Crystal & Case & Functional & Remark & Result \\
\hline
amorphous SiO2 with 4.1 OH per nm² & reaction O-H* + MoO2Cl2 → O-MoO2Cl* + HCl at a full inhibitor layer of dichlorodimethylsilane (bound by SiMe2Cl2 + H* → SiC2H6Cl* + HCl; 2.8 per nm²), less one molecule per cell,, 1.45 nm² cell, gas at 10 Pa & transition-state theory on rev-vdW-DF2//r2SCAN+rVV10 & not checked against measurements; one patch of a glass that a learned potential made; the slab has a lower form; with estimated vibrations & log10 of the net rate per site in s⁻¹, ignoring competing reactions (250 °C) -3.8; log10 of the net rate per site in s⁻¹, ignoring competing reactions (400 °C) -3.1; log10 of the net rate per site in s⁻¹, ignoring competing reactions (550 °C) -2.6 \\
non-crystalline Al$_2$O$_3$ with 7.2 surface OH groups per square nanometer & reaction O-H* + MoCl5 → O-MoCl4* + HCl at a full inhibitor layer of bis(dimethylamino)dimethylsilane (bound by SiMe2(NMe2)2 + H* → SiC4H12N* + C2H7N; 1.8 per nm²), less one molecule per cell,, in-plane cell area 1.11 nm², pressure of the gas 10 Pa & transition-state theory on rev-vdW-DF2//r2SCAN+rVV10 & not checked against measurements; one patch of a glass that a learned potential made; the slab has a lower form; with estimated vibrations & log10 of the net rate per site in s⁻¹, ignoring competing reactions (250 °C) 4.1; log10 of the net rate per site in s⁻¹, ignoring competing reactions (400 °C) 4.1; log10 of the net rate per site in s⁻¹, ignoring competing reactions (550 °C) 4.0 \\
amorphous Si$_3$N$_4$ with 4.3×10¹⁴ cm⁻² NH$_2$ and 4.3×10¹⁴ cm⁻² NH & reaction [C5HF6O2]* + Mo(CO)6 → [C5HF6O2]Mo(CO)5* + CO at a full inhibitor layer of hexafluoroacetylacetone (enol) (bound by Hhfac + NH2* → C5HO2F6* + NH3; 1.7 per nm²), in-plane cell area 1.16 nm², pressure of the gas 10 Pa & transition-state theory on r2SCAN+rVV10 & not checked against measurements; its edge-sharing tetrahedra may be unusually reactive; one patch of a glass that a learned potential made; the slab has a lower form; with estimated vibrations & log10 of the net rate per site in s⁻¹, ignoring competing reactions (150 °C) -14.3; log10 of the net rate per site in s⁻¹, ignoring competing reactions (250 °C) -11.7; log10 of the net rate per site in s⁻¹, ignoring competing reactions (350 °C) -9.8 \\
bare W(110) & reaction Hf(OtBu)4 → C16H35HfO4* + H* (by C-H scission; Hf(OtBu)4 = tetrakis(tert-butoxo)hafnium) at a full inhibitor layer of bis(dimethylamino)dimethylsilane (bound by SiMe2(NMe2)2 → SiC4H12N* + C2H6N*; 1.3 per nm²), 1.48 nm² cell, gas at 10 Pa & transition-state theory on rev-vdW-DF2//r2SCAN+rVV10 & not checked against measurements; assumes that the H is carried off; the inhibitors move aside, over an unknown barrier; with estimated vibrations & log10 of the net rate per site in s⁻¹, ignoring competing reactions (150 °C) -16.0; log10 of the net rate per site in s⁻¹, ignoring competing reactions (250 °C) -14.4; log10 of the net rate per site in s⁻¹, ignoring competing reactions (350 °C) -13.2 \\
bare Ru(0001) & reaction Ru(tmm)(CO)3 → Ru(tmm)(CO)2* + CO* (Ru(tmm)(CO)3 = tricarbonyl(trimethylenemethane)ruthenium) at a full inhibitor layer of isopropanol (bound by iPrOH → C3H7O* + ½ H2; 3.8 per nm²), less one molecule per cell,, 1.57 nm² cell, gas at 10 Pa & transition-state theory on r2SCAN+rVV10 & not checked against measurements; an unconfirmed saddle; the inhibitors move aside, over an unknown barrier; the product can fall back, so it assumes a further step that takes 1 s; with estimated vibrations & log10 of the net rate per site in s⁻¹, ignoring competing reactions (150 °C) 0.7; log10 of the net rate per site in s⁻¹, ignoring competing reactions (250 °C) 0.6; log10 of the net rate per site in s⁻¹, ignoring competing reactions (350 °C) 0.5 \\
non-crystalline HfO$_2$ with 6.7 surface OH groups per square nanometer & reaction O-H* + Hf(NMe2)4 → O-Hf(NMe2)3* + HNMe2 (Hf(NMe2)4 = tetrakis(dimethylamido)hafnium) at a full inhibitor layer of acetylacetone (enol) (bound by Hacac + OH* → C5H7O2* + H2O; 3.3 per nm²), in-plane cell area 1.19 nm², pressure of the gas 10 Pa & transition-state theory on r2SCAN+rVV10 & not checked against measurements; a surface atom is drawn up, over an unknown barrier; from a constrained structure, not a true saddle; one patch of a glass that a learned potential made; the top may be a constrained point on the way into the layer; the true top may be higher; with estimated vibrations & log10 of the net rate per site in s⁻¹, ignoring competing reactions (150 °C) -23.4; log10 of the net rate per site in s⁻¹, ignoring competing reactions (250 °C) -20.0; log10 of the net rate per site in s⁻¹, ignoring competing reactions (350 °C) -17.6 \\
bare molybdenum(110) & reaction MoOCl4 → MoOCl3* + Cl* at a full inhibitor layer of butanal (bound by butanal → C4H7O* + ½ H2; 5.9 per nm²), less one molecule per cell,, in-plane cell area 1.54 nm², pressure of the gas 10 Pa & transition-state theory on r2SCAN+rVV10 & not checked against measurements; a product has no bond to the surface, and might desorb; from a constrained structure, not a true saddle; the adsorbed precursor is ionized, so this holds only at about one per cell; the product can fall back, so it assumes a further step that takes 1 s; the rate leaves out the wait in a deeper state, so may be far too fast; the top may be a constrained point on the way into the layer; with estimated vibrations & log10 of the net rate per site in s⁻¹, ignoring competing reactions (250 °C) 0.3; log10 of the net rate per site in s⁻¹, ignoring competing reactions (400 °C) -0.1; log10 of the net rate per site in s⁻¹, ignoring competing reactions (550 °C) -1.7 \\
bare copper(111) & reaction CoCp2 → C10H9Co* + H* (by C-H scission; CoCp2 = bis(cyclopentadienyl)cobalt) at a full inhibitor layer of acetylacetone (enol) (bound by Hacac → C5H7O2* + ½ H2; 2.7 per nm²), less one molecule per cell,, in-plane cell area 1.48 nm², pressure of the gas 10 Pa & transition-state theory on optB88-vdW//r2SCAN+rVV10 & not checked against measurements; assumes that the H is carried off; the inhibitors move aside, over an unknown barrier; with estimated vibrations & log10 of the net rate per site in s⁻¹, ignoring competing reactions (150 °C) -2.8; log10 of the net rate per site in s⁻¹, ignoring competing reactions (250 °C) -1.5; log10 of the net rate per site in s⁻¹, ignoring competing reactions (350 °C) -1.4 \\
2×1-reconstructed Si(100) with both atoms of each dimer terminated by one H apiece & reaction BuPO3H2 → O2P(OH)Bu* + H* (by O-H scission, opening one of the surface's Si-Si bonds; BuPO3H2 = butylphosphonic acid), in-plane cell area 1.18 nm², pressure of the gas 10 Pa & transition-state theory on r2SCAN+rVV10 & this method missed its lab check on sticking probabilities; a lower path may exist; the product can fall back, so it assumes a further step that takes 1 s; with estimated vibrations & log10 of the net rate per site in s⁻¹, ignoring competing reactions (150 °C) -7.7; log10 of the net rate per site in s⁻¹, ignoring competing reactions (250 °C) -6.8; log10 of the net rate per site in s⁻¹, ignoring competing reactions (350 °C) -6.7; log10 of the net rate per site in s⁻¹, ignoring competing reactions (450 °C) -7.8 \\